[SCAN] AuRhTa₂ (No. 123): density of states within about 0.4 eV of the Fermi level = 0.575 states/eV per atom
[AFQMC] cubic antiperovskite Mg₃NSb: cohesive energy = 3.261 eV/atom
[DFT (PBEsol)] AuKS₃ (No. 15): formation energy = -0.45 eV/atom
[r2SCAN meta-GGA] CdHg5Te6 (P31m): highest zone-centre vibration of the computed cell = 144.1 cm⁻¹, energy of mixing from CdTe and HgTe in the P63mc structure = 2.570 meV/atom
[HSE06 hybrid DFT] Hf₃Rh (No. 225), lattice parameters set to Nb₃Rh values (remark: without LO-TO splitting): highest zone-center phonon = 182 cm-1
[MACE-MPA-0 (machine-learned potential)] orthorhombic BaSi₂, biaxial ε∥ = -0.8%, (010) plane: energy relative to the unstrained cell = 0.792 meV/atom, mean in-plane stress, positive in tension = -0.555 GPa
[MACE-MPA-0 (machine-learned potential)] Au₂BaSe₂SnTe₂ (No. 5): bulk modulus = 18 GPa
[DFT (PBEsol)] Ge₂Rh₂Ti (No. 139), biaxial ε∥ = +2%, (001) plane: volume = 16.0 Å³/atom
[HSE03] AlCdIr₂ (No. 123), lattice parameters set to Ir₂ZnAl values: density of states within about 0.2 eV of the Fermi level = 0.203 states/eV per atom
[HISS+SOC] LaOSn (No. 129): computed band gap = 0.00 eV
[DFT (PBEsol)] CaGa₂O₄ (No. 63): hole mass (harmonic mean over directions) = 1.115 m_e, shear modulus (Hill average) = 90.67 GPa, Young's modulus (Hill average) = 232.1 GPa, Poisson's ratio (Hill average) = 0.280, longitudinal speed of sound in a polycrystal = 7.292 km/s
[EAM (force field)] Ta3Mo2 (R-3m): elastic constant C44 = 79.61 GPa, Poisson's ratio (Hill average) = 0.321, longitudinal speed of sound in a polycrystal = 4.804 km/s, transverse speed of sound in a polycrystal = 2.468 km/s, elastic Debye temperature = 319.9 K